Task: estimate the r²SCAN result for Ta [Im3̄m, No. 229] ((123)[111̄] shear loading, all other σij = 0).
Answer: shortest Ta-Ta distance (among the unstrained crystal's neighbours, at the highest stress) 2.83 Å and longest Ta-Ta distance (among the unstrained crystal's neighbours, at the highest stress) 3.42 Å

Task: estimate the ωB97X-D3(BJ) result for the saddle point for the gas-phase ZnCl₂ + SiH₂Cl₂ → ZnHCl + SiHCl₃ ligand-exchange reaction (singlet-state reaction).
Answer: Zn-Cl distance (breaking bond) 2.42 Å, Zn-Cl Mayer bond order (breaking bond) 0.44, Si-H distance (breaking bond) 1.62 Å, Si-H Mayer bond order (breaking bond) 0.53, Zn-H distance (forming bond) 1.73 Å and Zn-H Mayer bond order (forming bond) 0.40

Q: What does r²SCAN give for crystalline Si₃Ge (P-4m2) with 2.5×10²⁰ cm⁻³ of B impurities at 2.08% Ge-site occupancy (ordered alloy, neutral dopants in a periodic supercell, undoped r2SCAN lattice parameters, without SOC) (remark: not checked against measurements)?
A: The shift of the valence band edge on doping (aligned at the host's cores) is 0.025 eV, the spectral weight kept by the valence band edge is 99 %, the share of the valence band edge on B is 0.8 %, the shift of the conduction band edge on doping (aligned at the host's cores) is 0.025 eV, the spectral weight kept by the conduction band edge is 99 % and the share of the conduction band edge on B is 0.2 %.

Q: What does r²SCAN+rVV10 give for Ca-doped m-Hf₀.₅Zr₀.₅O₂ (P21/c), 3.12 cat% Ca, with 1.56% compensating O vacancies (on a (111) polar-phase template at -1% epitaxial strain, in its own energetically favored orientation, one Zr₁₆Hf₁₅CaO₆₃ quasirandom configuration) (remark: the monoclinic phase is strongly distorted)?
A: The effective coordination number of O is 3.2 and the mean bond length of O is 2.125 Å.

Q: What does LDA give for the AbA BcB CaC AbA BcB CaC AbA polytype of 7-layer WS₂ (sites labeled bottom to top, uppercase for anions and lowercase for cations) (remark: not checked against measurements)?
A: The mean electrostatic potential at layer 2's atoms minus layer 1's (from the bottom) is -67.3 mV, the mean electrostatic potential at layer 3's atoms minus layer 2's (from the bottom) is -79.1 mV, the mean electrostatic potential at layer 4's atoms minus layer 3's (from the bottom) is -78.5 mV, the mean electrostatic potential at layer 5's atoms minus layer 4's (from the bottom) is -78.4 mV, the mean electrostatic potential at layer 6's atoms minus layer 5's (from the bottom) is -78.6 mV and the mean electrostatic potential at layer 7's atoms minus layer 6's (from the bottom) is -91.6 mV.

Q: What does RPBE ΔSCF on r²SCAN+rVV10 geometries give for a Cl atom (in BCl2; bonded to B) of the adsorbed product of the step BCl3 → BCl2* + Cl* on bare Ir(111) surface (adsorption density 0.98 nm⁻²) (remark: not checked against measurements; the product may have lower forms)?
A: The core-level Cl 2p3/2 binding-energy shift (relative to Cl bonded to B in gaseous BCl3, after adding the adsorbate-free surface's work function) is -3.03 eV.

Task: estimate the HSE06 on r²SCAN geometries result for an In atom (neighbours O at 1.97, 2.04, 2.13 and 2.17 Å; nearest metal In at 3.16 Å; 2.5 Å from the defect) at an O vacancy (charge +1; the missing O was bonded to 1 In and 3 Zn; nearest metals Zn at 1.6 Å, Zn at 1.9 Å, In at 2.5 Å, Zn at 3.2 Å and Zn at 3.5 Å) in amorphous 2:1:2 indium-gallium-zinc oxide (remark: a learned potential made the glass; this form is never the stable one in HSE06).
Answer: net s spin on the atom (in its PAW sphere) 0.007 electrons, net p spin on the atom (in its PAW sphere) 0.009 electrons and net d spin on the atom (in its PAW sphere) 0.005 electrons

Q: What does RPBE give for a 6-atom Bi cluster on bare cubic TaN(100), distorted (unreacted with the surface) (remark: the same calculation in r2SCAN+rVV10 missed its lab check; a larger cell may hold a lower, longer shape; a soft, vacancy-free slab, unlike the real crystal)?
A: The energy of the heaped or upright form less the flat-lying form is 0.75 eV.

Task: estimate the ωB97M-V//ωB97X-D3(BJ) result for the gas-phase dissociation MoHF2⁺ → MoF2⁺ + H (remark: not checked against measurements).
Answer: dissociation energy at 0 K 2.35 eV

Q: What does rev-vdW-DF2 give for the reaction Ru(acac)3* → Ru(CH3C(O)CHC(CH2)O)(acac)2* + H* on Ru(0001) precovered with 5.0 O per nm² (1.59 nm² cell, acac: acetylacetonate)?
A: The C-H distance in the transition state (breaking bond) is 1.47 Å, the magnitude of the transition state's imaginary frequency (rigid slab) is 814 cm-1, the net Bader charge on the adsorbate in the transition state is -0.81 e and the zero-point correction to the forward barrier is -0.09 eV.

Task: estimate the HSE06-D3(BJ)//r²SCAN+rVV10 result for the reaction [C2H5O]* + HfCp(NMe2)3 → NMe2* + [C2H5O]Hf(C5H5)(NMe2)2 (HfCp(NMe2)3 = (cyclopentadienyl)tris(dimethylamido)hafnium) at a full inhibitor layer of ethanol (bound by EtOH + OH* → C2H5O* + H2O; 5.9 per nm²), less one molecule per cell, on amorphous HfO2 with 6.7 OH per nm² (1.19 nm² cell) (remark: not checked against measurements; one patch of a glass that a learned potential made; other bonds change too; the separated products may be too high).
Answer: reaction energy (from the separated reactants to the separated products) 0.27 eV

Q: What does r²SCAN+rVV10 with HSE06 band edges give for interstitial Ru in monoclinic As2Se3 [P21/c] (in the growth that favours it most, with chemical potentials relative to the elements of -1.39 eV for Ru) (remark: a lower state may be missing; not checked against measurements)?
A: The formation energy with Fermi level in mid gap is 2.53 eV.

Q: What does transition-state theory on rev-vdW-DF2//r²SCAN+rVV10 give for the reaction O-H* + InMe3 → O-InMe2* + CH4 (first ligand exchange) on anatase TiO₂(001) ALD starting surface with 4.7 terminal hydroxyls (OH) per nm² (slab model with a 1.28 nm² lateral cell) (remark: r2SCAN+rVV10 missed its lab check on barriers)?
A: The log10 of the rate of crossing the barrier in s⁻¹ (from the gas at 1 Torr, per free site, 200 °C) is 4.6, the log10 of the rate of crossing the barrier in s⁻¹ (from the gas at 1 Torr, per free site, 300 °C) is 3.7, the log10 of the rate of crossing the barrier in s⁻¹ (from the gas at 1 Torr, per free site, 400 °C) is 3.2, the log10 of the rate constant of crossing the barrier in s⁻¹ (from the adsorbed state, 100 °C) is 10.0, the log10 of the rate constant of crossing the barrier in s⁻¹ (from the adsorbed state, 200 °C) is 10.7 and the log10 of the rate constant of crossing the barrier in s⁻¹ (from the adsorbed state, 300 °C) is 11.1.

Q: What does rev-vdW-DF2//r²SCAN+rVV10 give for the reaction Hf(NMe2)4 → Hf(NMe2)3* + NMe2* (Hf(NMe2)4 = tetrakis(dimethylamido)hafnium) at a full inhibitor layer of ethanol (bound by EtOH → C2H5O* + ½ H2; 5.4 per nm²), less one molecule per cell, on pristine Co(0001) (1.47 nm² of surface per supercell) (remark: not checked against measurements; the reference layer relaxed to a lower form)?
A: The reaction energy (from the separated reactants to the adsorbed products) is 1.42 eV.

Task: estimate the r²SCAN+rVV10 result for SF6 adsorbed on 4H-SiC(0001), with one OH on each top Si atom (coverage 1.02 per nm², intact) (remark: an idealized termination).
Answer: deformation energy of the surface 0.00 eV, deformation energy of the adsorbate 0.00 eV, interaction energy of the deformed adsorbate and surface -0.24 eV and nonlocal dispersion term of the adsorption energy -0.18 eV

Task: estimate the rev-vdW-DF2 result for the reaction AlH(N(CH3)2)2* → Al(N(CH3)2)2* + H* on Al/Rh-terminated RhAl(110) (remark: this method puts whole depositions too far uphill).
Answer: reaction energy (each species adsorbed separately) 0.09 eV